Simulation summary

Task: estimate the RPBE ΔSCF on r2SCAN+rVV10 geometries result for a Si atom (in SiH3; bonded to 3 H, and to Al of the surface) of the adsorbed product of the step SiH4 → SiH3* + H* on clean Al(111) surface (adsorbate coverage of 0.91 per nm²) (remark: not checked against measurements; the product may have lower forms).
Answer: E_B(Si 2p3/2) + Φ(adsorbate-free surface) − E_B(Si 2p3/2 of Si bonded to 4 H in gas-phase SiH4) -3.85 eV